Calculated properties

formula & system & theory & result \\
\hline
gaseous GeMeI & name: iodo(methyl)germanium & ωB97M-V//ωB97X-D3(BJ) & I 5p contribution to the hole orbital after ionisation without geometry relaxation 39 %; Ge 4p contribution to the hole orbital after ionisation without geometry relaxation 25 %; Ge 4s contribution to the hole orbital after ionisation without geometry relaxation 15 %; C 2p contribution to the hole orbital after ionisation without geometry relaxation 14 %; RMS radius of the orbital vacated by vertical ionization 2.1 Å \\
gaseous AuI2 & name: gold diiodide & ωB97M-V//ωB97X-D3(BJ) & I 5p contribution to the hole orbital after ionisation without geometry relaxation 92 %; Au 5d contribution to the hole orbital after ionisation without geometry relaxation 8 %; RMS radius of the orbital vacated by vertical ionization 2.8 Å \\
gaseous SnOI & name: iodooxotin & ωB97M-V//ωB97X-D3(BJ) & I 5p contribution to the hole orbital after ionisation without geometry relaxation 65 %; Sn 5s contribution to the hole orbital after ionisation without geometry relaxation 12 %; O 2p contribution to the hole orbital after ionisation without geometry relaxation 10 %; Sn 5p contribution to the hole orbital after ionisation without geometry relaxation 10 %; RMS radius of the orbital vacated by vertical ionization 2.1 Å \\
gaseous SiFClI2 & name: chlorofluorodiiodosilane & ωB97M-V//ωB97X-D3(BJ) & I 5p contribution to the hole orbital after ionisation without geometry relaxation 98 %; RMS radius of the orbital vacated by vertical ionization 2.5 Å \\
gaseous AsOI2 & name: diiodooxoarsenic & ωB97M-V//ωB97X-D3(BJ) & I 5p contribution to the hole orbital after ionisation without geometry relaxation 49 %; O 2p contribution to the hole orbital after ionisation without geometry relaxation 18 %; As 4p contribution to the hole orbital after ionisation without geometry relaxation 18 %; As 4s contribution to the hole orbital after ionisation without geometry relaxation 12 %; RMS radius of the orbital vacated by vertical ionization 2.3 Å \\
gaseous SrI2 & name: strontium diiodide & ωB97M-V//ωB97X-D3(BJ) & I 5p contribution to the hole orbital after ionisation without geometry relaxation 98 %; RMS radius of the orbital vacated by vertical ionization 2.3 Å \\
gaseous GaI2 & name: gallium diiodide & ωB97M-V//ωB97X-D3(BJ) & I 5p contribution to the hole orbital after ionisation without geometry relaxation 48 %; Ga 4s contribution to the hole orbital after ionisation without geometry relaxation 30 %; Ga 4p contribution to the hole orbital after ionisation without geometry relaxation 17 %; contribution from outside the free atoms' occupied shells to the orbital emptied by vertical ionisation 5 %; RMS radius of the orbital vacated by vertical ionization 2.3 Å \\
gaseous SiH2I2 & name: diiodosilane & ωB97M-V//ωB97X-D3(BJ) & I 5p contribution to the hole orbital after ionisation without geometry relaxation 99 %; RMS radius of the orbital vacated by vertical ionization 2.5 Å \\